Calculated properties

DFT-r2SCAN predicts that theta-tantalum nitride (partner: Ni(111)) has a work of adhesion W_ad on Ni(111) (r2SCAN) of 5.50 J m-2 and a W_ad/W_coh with Ni(111) (r2SCAN) of 1.29.